{"compound": "Hf4Pd15Au", "space_group": "P4/mmm", "method": "DFT-r2SCAN", "interband ε2 (3 eV)": 21, "interband ε2 (5 eV)": 8.0}
{"compound": "MnAsTe4", "space_group": "P2/m", "method": "r2SCAN+rVV10", "resistivity times mean free path along worst axis [×10⁻¹⁶ Ω m²]": 32.6, "spin polarisation of current [%]": 20}